| Formula | Functional | Volume per atom [Å³/atom] |
|---|---|---|
| double perovskite La2NiTiO6 | r2SCAN+U | 12.2 |